First-principles data

According to DFT (PBE), Ru3Ni intermetallic (space group Cmc21) (-3% strain applied along the [001] axis) has a lattice constant a of 8.550 Å, a lattice constant b of 5.379 Å, a unit cell dimension c of 4.511 Å, a crystallographic density D_x of 11.59 g/cm3, a mean distance to the closest neighbouring atom of 2.608 Å and a shortest Ni–neighbor distance in the first coordination shell of 2.606 Å.

At the DFT (PBE) level, the yttrium cobalt boride Y3Co13B2 (space group P6/mmm) shows a lattice constant a of 4.976 Å and a unit cell dimension c of 10.76 Å. In the lab, Y3Co13B2 (P6/mmm) shows a = 5.006, c = 10.853 Å (298 K).

According to DFT (PBE), Fe2Cu2InAl intermetallic (space group P-6m2) (at 10 gigapascals) has a lattice constant a of 4.189 Å, a unit cell dimension c of 5.147 Å, a crystallographic density D_x of 8.081 g/cm3, a mean distance to the closest neighbouring atom of 2.405 Å, a shortest In–neighbor distance in the first coordination shell of 2.418 Å and a maximum first-shell bond length around indium of 2.786 Å.

At the DFT (PBEsol) level, the lutetium gallium oxide LuGaO3 (space group P63/mmc) (ε_biax = +0.5% in the (0001) plane) shows a lattice constant a of 3.435 Å, a unit cell dimension c of 11.50 Å, a crystallographic density D_x of 8.275 g/cm3, a mean distance to the closest neighbouring atom of 1.979 Å, a shortest O–neighbor distance in the first coordination shell of 1.901 Å and a maximum first-shell bond length around oxygen of 1.983 Å. Experimentally, unstrained LuGaO3 (phase not stated) has a density of 8.8 g/cm³.

According to DFT (r2SCAN), rock-salt barium monosulfide (at 3 gigapascals) has a lattice constant a of 6.297 Å, a crystallographic density D_x of 4.506 g/cm3, a mean distance to the closest neighbouring atom of 3.149 Å, a shortest Ba–neighbor distance in the first coordination shell of 3.149 Å, a maximum first-shell bond length around barium of 3.149 Å and a relative change in volume ΔV/V_0 of -5.702 %. As measured, BaS (cubic, Fm-3m) at ambient pressure has a = 6.363 Å and a density of 4.25 g/cm³ (298 K).

At the PBE+D3(BJ) level, the niobium tungsten molybdenum sulfide NbW2MoS8 (space group P3m1) (ε_biax = -1% in the (0001) plane) shows a lattice constant a of 3.155 Å, a unit cell dimension c of 24.11 Å, a crystallographic density D_x of 6.496 g/cm3, a mean distance to the closest neighbouring atom of 2.412 Å, a shortest Mo–neighbor distance in the first coordination shell of 2.400 Å and a maximum first-shell bond length around molybdenum of 2.400 Å.

According to DFT (PBEsol), TiHfCN (space group P4/mmm) has a lattice constant a of 3.107 Å, a unit cell dimension c of 4.455 Å, a crystallographic density D_x of 9.746 g/cm3, a mean distance to the closest neighbouring atom of 2.197 Å, a shortest C–neighbor distance in the first coordination shell of 2.197 Å and a maximum first-shell bond length around carbon of 2.228 Å.

At the PBE+U level, Na4NiO3 (space group Cc) shows a lattice constant a of 11.08 Å, a lattice constant b of 5.792 Å, a unit cell dimension c of 8.154 Å and a conventional-cell β of 114.1 °.

At the DFT (PBEsol) level, SnGe7 (space group Pmm2) shows a lattice constant a of 4.087 Å, a lattice constant b of 8.195 Å, a unit cell dimension c of 5.789 Å, a crystallographic density D_x of 5.371 g/cm3 and a mean distance to the closest neighbouring atom of 2.480 Å.

According to PBE+U, the potassium barium vanadium oxide KBa2V3O9 (space group P-3m1) has a lattice constant a of 5.609 Å and a unit cell dimension c of 6.806 Å.

According to DFT (PBEsol), InAlP2 (space group F-43m) has a lattice constant a of 11.34 Å, a crystallographic density D_x of 3.716 g/cm3 and a mean distance to the closest neighbouring atom of 2.417 Å.

According to DFT (PBE), ordered Hf0.5Zr0.5C (space group P4/mmm) has a lattice constant a of 3.308 Å, a unit cell dimension c of 4.679 Å, a crystallographic density D_x of 9.525 g/cm3 and a mean distance to the closest neighbouring atom of 2.339 Å.

According to PBE+U, double perovskite Gd2ZnIrO6 has a lattice constant a of 5.402 Å, a lattice constant b of 5.835 Å, a unit cell dimension c of 9.419 Å and a conventional-cell β of 124.7 °.

At the DFT (r2SCAN) level, ordered PtGe0.25Si0.75 (space group Cmc21) (ε_biax = +1% in the (001) plane) shows a lattice constant a of 7.351 Å, a lattice constant b of 12.14 Å, a unit cell dimension c of 5.600 Å, a crystallographic density D_x of 12.46 g/cm3, a mean distance to the closest neighbouring atom of 2.428 Å and a shortest Pt–neighbor distance in the first coordination shell of 2.409 Å.

According to DFT (r2SCAN), NbMo intermetallic (space group Cmmm) has a lattice constant a of 3.224 Å, a lattice constant b of 4.596 Å, a unit cell dimension c of 4.504 Å, a crystallographic density D_x of 9.398 g/cm3, a mean distance to the closest neighbouring atom of 2.770 Å and a shortest Mo–neighbor distance in the first coordination shell of 2.770 Å.

According to DFT (PBE), Sn2Ge2SeTe3 (space group Cm) has a lattice constant a of 14.45 Å, a lattice constant b of 4.309 Å, a unit cell dimension c of 7.758 Å, a crystallographic density D_x of 5.932 g/cm3, a mean distance to the closest neighbouring atom of 2.872 Å and a conventional-cell β of 101.8 °.